Bi2WO7 in Fmm2 was studied in r²SCAN+rVV10, where its E_f equals -1.65 eV/atom.
Within r²SCAN, V3Mn3C4 in C2/m is found to have an E_f of -0.35 eV/atom.
Within r²SCAN, Ta6Co6Si in R-3m is found to have a shear modulus μ of 79 GPa and a Young's modulus of 210 GPa.
Nb2Mn in I4/mmm (double counting: fixed, bands: r2scan, kelvin: 600) was studied in r²SCAN+DMFT at 600 K with a fixed double counting, where its DMFT magnetic-ion character of the band-edge states (lesser of the two edge values, 0 if there is no gap or a broad band defines it) equals 0.00 %.
Within r²SCAN, Ge5OSe4 in P21/c is found to have a volume of 23.1 Å³/atom.
Within r²SCAN, VCuSi2 in P21/m is found to have a volume of 13.9 Å³/atom.
ZrTa2Zn in P4/nmm was studied in r²SCAN, where its E_f equals -0.15 eV/atom.
Within r²SCAN, Ag3ScO3 in P-1 is found to have a volume of 14.2 Å³/atom.
Within diffusion Monte Carlo on cohesion (with LDA's fixed nodes, against r²SCAN+rVV10), B6As in Cmcm is found to have a diffusion Monte Carlo correction to the cohesive energy of -0.24 eV/atom.
Within r²SCAN+rVV10, GeSiN2S in C2 is found to have a crystal density of 3.60 g/cc and a cohesive energy (E_coh) of 5.00 eV/atom.
Within r²SCAN+U, Na3Cu3O4 in P-1 is found to have a K0 of 66 GPa.
Within r²SCAN, YMgAuO3 in P21/c is found to have a magnetization M of 0.00 μB/atom.
Within r²SCAN, Cu2TaAl in Cm is found to have a crystal density of 10.19 g/cc, a decomposition energy (negative if stable) of 27 meV/atom and an electronic DOS g(EF) of 0.39 per eV per atom.
Ti3Mn4Ru2Ge3 in I4/mmm (u: 7.0, double counting: fixed, bands: r2scan, kelvin: 600) was studied in r²SCAN+DMFT at 600 K with U = 7 eV and a fixed double counting, paramagnetic, where its calculated paramagnetic-phase band gap from dynamical mean-field theory equals 0.0 eV, its largest long-lived local moment along one axis in paramagnetic DMFT equals 1.05 Bohr magnetons and its largest DMFT instantaneous local moment m_inst along the spin quantisation axis equals 2.21 Bohr magnetons.
BiMo2O7 in P-1 was studied in r²SCAN+rVV10, where its volume equals 14.5 Å³/atom.
Within r²SCAN, Cu2VO5 in C2/m is found to have a crystal density of 4.37 g/cc, a decomposition energy (negative if stable) of 45 meV/atom and a cohesive energy (E_coh) of 4.78 eV/atom.